## moly disulfide, two-dimensional (2D) nanosheet
DFT-HSE06 results
E_vac − E_CBM: 4.01 eV

## Cd4CsP3(11-20) surface (space group #166), t_film = 4.3 Å
PBE+D3(BJ) results
E_vac − E_CBM: 1.66 eV

## BiSbSeTe2 (space group #10), two-dimensional (2D) nanosheet, layer count 3
r2SCAN+D3(BJ) results
E_vac − E_CBM: 4.46 eV

## scheelite strontium tungsten oxide(001) surface, t_film = 11.8 Å
DFT-PBEsol results
E_vac − E_CBM: 2.85 eV

## ordered Cs0.25K0.75Cl(11-20) surface (space group #166), t_film = 11.6 Å
WC results
E_vac − E_CBM: 0.79 eV

## BiSbSe3, two-dimensional (2D) nanosheet
HSEsol results
E_vac − E_CBM: 5.07 eV

## lead monosulfide, two-dimensional (2D) nanosheet
DFT-r2SCAN results
E_vac − E_CBM: 2.53 eV

## elemental silicon-I(001) surface, slab thickness 13.6 Å, H-passivated
DFT-HSE06 results
E_vac − E_CBM: 3.66 eV

## Sn2TiS6 (space group #12), two-dimensional (2D) nanosheet, layer count 2
r2SCAN+rVV10 results
E_vac − E_CBM: 5.92 eV

## In3P2Sb(010) surface (space group #44), t_film = 13.1 Å
r2SCAN+rVV10 results
E_vac − E_CBM: 4.17 eV

## Zn5S2Se2Te (space group Imm2), (100) surface, 6.0 Å film
r2SCAN+D3(BJ) results
E_vac − E_CBM: 3.58 eV

## ordered Si0.5Ge0.5(010) surface (space group #38), slab thickness 9.9 Å, H-passivated
DFT-HSE06 results
E_vac − E_CBM: 3.19 eV